DFT-HSE06 gives ordered MnAl0.75Ga0.25Ge (space group I4mm) (remark: doubtful) a mixing energy relative to MnGaGe and MnAlGe in the P4/nmm structure of 3.199 meV atom⁻¹.